Calculated properties

1. monoclinic ordered Zr1.5Ti0.5O3S (Pm): r²SCAN formation energy -3.07 eV atom⁻¹
2. monoclinic ordered Sn0.25Ge0.5Si0.25O2 (C2), +1.5% biaxial strain in the (100) plane: PBEsol calculated electronic band gap 2.91 eV
3. ordered Zr0.25Hf0.75S2, 2D form: PBEsol calculated electronic band gap 1.17 eV
4. trigonal ZrSe2 (zirconium(IV) selenide) (P-3m1), -1% uniaxial strain along [1-100]: MACE-MPA-0+D3(BJ) (machine-learned potential) (remark: without LO-TO splitting) highest optical phonon frequency at Γ 229 1/cm
5. tetragonal SbAlO3 (P4mm), on the lattice of SbFeO3: r²SCAN hole effective mass (harmonic mean over directions) 0.569 m_0
6. rhombohedral LaYAl2O6 (R32): HSE06 calculated electronic band gap 6.28 eV
7. orthorhombic Ni2AlAs (Pmc2_1): PBE density of electronic states g(E) within roughly 0.2 eV on either side of the Fermi level 0.379 states/eV per atom
8. Zn2SnSiO6 (R3): PBEsol me* 0.26 m_0
9. monoclinic Co3Pt2Si10 (C2/m): MACE-MPA-0 (machine-learned potential) formation energy -0.46 eV atom⁻¹
10. cubic BN (boron nitride) (F-43m), -1.6% biaxial strain in the (001) plane: HSEsol calculated electronic band gap 5.50 eV; vs experiment: unstrained BN (cubic, F-43m): band gap = 6.4 eV
11. orthorhombic In3As2Sb (Imm2): PBE+D3(BJ) bulk modulus B 49 GPa
12. tetragonal potassium chlorostannate (P4/mnc): PBEsol energy relative to the Fm-3m phase -5.31 meV/atom